DFT results

SiF<sub>3</sub>-PH<sub>2</sub> + H2O, Si-P bond cleavage in aqueous solution (cluster model of phosphorus-doped silicon), 3 additional explicit water molecules, pure water, associative mechanism by ωB97M-V/SMD//B3LYP-D4 (remark: this method missed its lab check; no saddle was found, so a constrained structure stands in for it) => activation free energy from the separated reactants to the first transition state (Si–O bond formation) at 25 °C 26.3 kJ/mol, ΔG(TS4) vs. separated reactants (Si-O formation, 25 °C) 12.6 kJ/mol
Si vacancy containing 3 H atoms close to the interface between Si<sub>4</sub>O<sub>5</sub>N<sub>2</sub> and the underlying Si(001), 1.0 Å deep in Si, measured from interface 1 by DFT (r2SCAN) (remark: one site in one model; its rebonding leaves an atom further out short of a bond; not checked against measurements) => total energy gain from adding 3 free H atoms, charge state +2 throughout 7.85 eV